First-principles data

compound & space group & theory & result \\
\hline
IrSe2Br & No. 29 & r2SCAN+D4 & energy above competing phases -84 meV/atom \\
Li2MnO2 & Immm & r2SCAN & energy above competing phases 15 meV/atom \\
NaCoF4 & No. 43 & r2SCAN+U & energy above competing phases 58 meV/atom \\
Ba3SrTi2Re2O12 & I-42d & r2SCAN & energy above competing phases 9 meV/atom \\
CaCoGe & No. 62 & r2SCAN & energy above competing phases 163 meV/atom; states at Fermi level 0.52 per eV per atom \\
SrCaNCl & No. 166 & r2SCAN+rVV10 & energy above competing phases 18 meV/atom \\
LiNdS2 & No. 6 & r2SCAN & energy above competing phases 75 meV/atom \\
Ba7O2(O2)5 & I4mm & r2SCAN & energy above competing phases 19 meV/atom \\
aluminium antimonate (AlSbO4) & No. 13 & r2SCAN & energy above competing phases 11 meV/atom \\
MgV3O6 & P1 & r2SCAN+U & energy above competing phases 27 meV/atom \\
Sr2Co2O5 & No. 26 & r2SCAN+U & energy above competing phases 1 meV/atom \\
LuZrIrZn & P4/nmm & r2SCAN & energy above competing phases 41 meV/atom; states at Fermi level 0.41 per eV per atom \\